| Compound | Space group | Case | Functional | Remark | Result | measured |
|---|---|---|---|---|---|---|
| Co2NiPtB2 | Fmm2 | - | PBE | doubtful: it includes the strain energy of another functional's geometry | alloy formation enthalpy from the Fmmm parent compounds CoNiB and CoPtB -26.07 meV per atom | - |
| CoCu | P-6m2 | - | MACE-MPA-0 (machine-learned potential) | - | C44 46.98 GPa; Voigt-Reuss-Hill Poisson ratio ν_VRH 0.337; longitudinal sound speed in the polycrystalline material 5.210 km/s; polycrystalline shear wave velocity 2.581 km/s; Debye temperature (elastic) 382.8 K | - |
| wurtzite aluminum nitride(10-10) slab | - | d_slab = 8.1 Å | PBEsol | - | IP 5.72 eV | AlN (P63mc): ionisation energy 9.5 eV (air-exposed epitaxial film, unchanged after sputter and anneal, synchrotron ARUPS) |
| beta-sodium disulfide | - | neutral v_S, 32-atom cell, S-rich growth conditions | PBEsol | - | defect formation energy 0.75 eV | - |
| HfZr2N3(100) slab | C2/m | d_slab = 6.9 Å | PBE | - | average DOS within approximately ±0.2 eV of the Fermi level 0.337 states/eV per atom | - |
| Zn2SO | P3m1 | - | PBEsol | - | theoretical density 4.854 g cm⁻³; average nearest-neighbor distance 2.062 Å; average bond length from O to its 4 closest atoms 2.057 Å; average bond length from S to its 4 closest atoms 2.258 Å | - |
| HfZrSe2Te2 | P-3m1 | neutral Se vacancy, 24-atom cell, from the pure elements | rev-vdW-DF2 | - | defect formation energy 3.73 eV | - |
| CuAl3(111) slab | Pm-3m | d_slab = 6.8 Å | PBE | - | average nearest-neighbor distance 2.716 Å; film thickness measured between the outermost atomic centers 4.569 Å; minimum interatomic distance 2.679 Å | - |
| MgCdTe2 | R3m | (11-20) surface, 13.9 Å film | PBE | - | CBM depth below vacuum 3.87 eV | - |
| ScInNb2S4Se4 | Cm | sheet, 1 layer | PBE+D3(BJ) | - | electron work function 5.53 eV | - |
| AgCuSn(001) slab | I4/mmm | d_slab = 12.8 Å | PBEsol | doubtful | average DOS within approximately ±0.2 eV of the Fermi level 0.354 states/eV per atom | - |
| WMo3S6Se2 | P3m1 | P_Se (next to 3 Mo), 16.7% P-doped | r2SCAN+rVV10 | doubtful | total spin moment ms of the cell 0.271 μB; maximum local spin moment 0.056 μB | - |